compound & symmetry & theory & remark & ΔEf [eV atom⁻¹] \\
\hline
VNbWC3 & I4mm, no. 107 & SCAN+rVV10 & doubtful: it includes the strain energy of another functional's geometry & -0.27 \\
Ta3VW4 & P4/mmm, no. 123 & PET-OMAD-S (machine-learned potential) & - & -0.06 \\
ordered GeS0.25Se0.5Te0.25 & C2/m, no. 12 & DFT (PBEsol) & - & -0.19 \\
CoGe2 & P-62m & DFT (PBEsol) & - & -0.05 \\
ordered Sc0.5In0.25Ga0.25N & R3m, no. 160 & r2SCAN meta-GGA & - & -1.09 \\
ordered Sc2GeBr1.5Cl0.5 & Cm, no. 8 & rVV10 & - & -1.51 \\
LaPtCuGa & R3m, no. 160 & HSE06 hybrid DFT & - & -0.79 \\
Ba2Pb2P2O & I4/mmm, no. 139 & MACE-MPA-0 (machine-learned potential) & - & -0.85 \\
BaLiSi & P6_3/mmc, no. 194 & HSE06 hybrid DFT & - & -0.15 \\
TiZn5 & Cmmm, no. 65 & r²SCAN+SOC & - & -0.14 \\
ScPt2Cd & I-4m2, no. 119 & BEEF-vdW & - & -0.79 \\
La5In & P4/mmm, no. 123 & r2SCAN meta-GGA & - & -0.19 \\
CoSn2I6 & C2/m, no. 12 & r²SCAN+rVV10 & - & -0.67 \\
SrRh2B2 & Fddd, no. 70 & LAK & doubtful: it includes the strain energy of another functional's geometry & -0.58 \\
GaAl2PAs2 & I-4m2, no. 119 & r2SCAN meta-GGA & - & -0.60 \\
Ca2La4Sn2PN & I4/mmm, no. 139 & optB86b-vdW & doubtful: it includes the strain energy of another functional's geometry & -0.97 \\